DFT results

Calculations on the neutral V_Ge defect in In2GeSiO7 (space group Cm) (44 atoms per supercell) with HSE yield a mean outward displacement of first-shell atoms from the defect site of 0.080 Å and a largest host-atom relaxation distance of 0.371 Å.